Computed values

formula	symmetry	case	theory	remark	result
monoclinic ordered W0.75Mo0.25O2	Cm, #8	neutral W monovacancy (site 3 of 3), 36-atom cell	AM05	-	density of states N(E) averaged over approximately E_F ± 0.4 eV 0.167 states/eV per atom
cubic MgTiIrGa	F-43m, #216	-	MACE-MPA-0+D3(BJ) (machine-learned potential)	-	bulk modulus 194 GPa
MnO2	I4/m	(110) surface, 6.9 Å film	DFT-r2SCAN	not the ground state	highest spin magnetic moment among all atomic sites 2.666 μ_B
hexagonal ordered HfSb0.25As0.5P0.25	P-6m2, #187	In on the Sb site, 1 in 4	DFT-HSE06	-	density of states N(E) averaged over approximately E_F ± 0.4 eV 0.304 states/eV per atom
(10-10) rhombohedral MgVN2 surface	R-3m, #166	5.8 Å film	DFT-HSE06	doubtful: it includes the strain energy of another functional's geometry	γ_surf 2.4 J m⁻²
(010) monoclinic SrSn2Te3 surface	C2/m, #12	20.5 Å film	DFT-PBEsol	-	γ_surf 0.5 J m⁻²
monoclinic BaMgSiS4	P2_1/m, #11	Sb on the Mg site, 1 in 4	DFT-HSE06	-	calculated largest eigenvalue gap in the neighborhood of the Fermi level 1.573 eV; calculated ε(lowest unoccupied) − ε(highest occupied) 1.399 eV; total magnetic moment per cell 1 μ_B
Si	-	substitutional Mo, 1 in 54	DFT-PBEsol	-	total magnetic moment per cell 2 μ_B; highest spin magnetic moment among all atomic sites 1.062 μ_B
triclinic ordered Sn0.5Ge0.5SSe	P1, #1	-	rev-vdW-DF2	doubtful	harmonic mean of the directional hole effective masses 0.566 mₑ
monoclinic PdV2Te6	C2/m, #12	-	r2SCAN+rVV10	doubtful: it includes the strain energy of another functional's geometry	heat of formation -0.4 eV/atom
(10-10) hexagonal La3AuGa3Ge2 surface	P-62m, #189	12.6 Å film	DFT-r2SCAN	-	work function φ 2.6 eV
Mg2TaN3	Cmc21	(100) surface, 10.1 Å film	DFT-HSE06	-	calculated minimum direct band gap 4.008 eV
YbRu2Si2	-	(100)-oriented slab, about 8 Å thick	DFT (LDA)	-	work function φ 4.6 eV
Sc3IrRh2Sn3	P-62m	(10-10) surface, 6.4 Å film	TM	-	calculated band gap E_g 0.0 eV
monoclinic Ca2LaYGa4SiGe3	Cm, #8	-	DFT (LDA)	doubtful: it includes the strain energy of another functional's geometry	enthalpy of mixing ΔH_mix from the C2/m end members Ca2LaYGa4Si4 and Ca2LaYGa4Ge4 1.342 meV/atom
tetragonal NbPt9Ga2	P4/mmm, #123	Si on the Ga site, 1 in 4	DFT-PBEsol	-	density of states N(E) averaged over approximately E_F ± 0.4 eV 0.399 states/eV per atom